First-principles data

Hg2Pt (100) surface (space group P4/mmm, tetragonal), outermost layer Hg, subsurface PtHg by r2SCAN -> work function 4.38 eV